formula & space group & system & measured & theory & remark & magnetic moment per atom [μB/atom] \\
\hline
CrRh₃ intermetallic & - & film with its surfaces parallel to the (100) planes, roughly 8 angstroms thick & - & MS1 & - & 0.56 \\
CoNi₃ intermetallic & P4/mmm, No. 123 & (110) slab, 6.9 Å thick & - & LDA & - & 0.90 \\
VTlF₂ (vanadium thallium fluoride) & - & film with its surfaces parallel to the (112̄0) planes, ~10 Å thick, indexed on the ordered crystal's axes, outermost Tl replaced by Al & - & HSE06 & - & 0.72 \\
Co2PdNi2 & - & (10-11) film, about 9 Å thick (on the ordered crystal's own axes), with Cu for the outermost Pd & - & PBEsol & - & 0.98 \\
MnAlSi (manganese aluminum silicide) & P4/nmm, No. 129 & - & - & optPBE-vdW & - & 0.53 \\
SrRuPb₂O₆ (strontium ruthenium lead oxide) & P2₁/c, No. 14 & - & - & r²SCAN & - & 0.20 \\
HoMn₂Si₂ (holmium manganese silicide) & I4/mmm, No. 139 & - & saturation moment per atom 1.33 μB (ThCr2Si2 type, powder, 4.2 K, at 20 kOe, Faraday method) & SCAN+rVV10 & - & 1.67 \\
NiTa2O6 & P42/mnm & - & - & HSE12s & - & 0.22 \\
VCl₃ (vanadium chloride) & P3̄1m, No. 162 & 2D sheet, 2-layer & - & HSE06+D3 & - & 0.50 \\
PuRu & Pm-3m & (110) surface, 4.7 Å film & - & PBEsol+SOC & doubtful & 2.02 \\
ScInMnSe₃ (scandium indium manganese selenide) & Cmcm, No. 63 & (110) slab, 7.4 Å thick & - & HSE06 & not the ground state & 0.83 \\
ZrNbMn₂ intermetallic & P4/mmm, No. 123 & - & - & optPBE-vdW & - & 0.07 \\
Ga7FeN & I4mm & - & - & PBEsol & - & 0.27 \\
ScMn₂Al₅ intermetallic & I4/mmm, No. 139 & (100) slab, 5.9 Å thick & - & r²SCAN & - & 0.87 \\
BaMn₂Ge₂ (barium manganese germanide) & I4/mmm, No. 139 & (100) slab, 4.0 Å thick & - & HSEsol & - & 1.60 \\
NiCu₂GeO₅ & C2/m, No. 12 & - & - & PBEsol & doubtful: a reported test of magnetic order or of stability may not show what is said of it & 0.23 \\